crystal	symmetry	case	theory	energy relative to the unstrained cell [meV/atom]	mean in-plane stress, positive in tension [GPa]
NbZr$_2$HfO$_8$	Pmm2, No. 25	+2% isotropic strain within the (001) plane	MACE-MPA-0 (machine-learned potential)	14.89	10.19
Zn$_2$NBr	Pnma, No. 62	-1.2% isotropic strain within the (100) plane	MACE-MPA-0+D3(BJ) (machine-learned potential)	1.441	-1.081